Simulation summary

adsorbate-free wurtzite-type ZnO(10-10), surface Zn atom (bonded to 3 O, and to N of the adsorbate; 0.1 Å below the adsorbate-free surface's top heavy atom) beside the adsorbed product of the step SiH(NMe2)3 → SiH(NMe2)2* + NMe2*, θ = 0.75 nm⁻² by HSE06 ΔSCF on r²SCAN+rVV10 geometries (remark: its lab check passed, but had no case like this; the product may have lower forms) → XPS chemical shift of Zn 2p3/2 from the substrate component 1.14 eV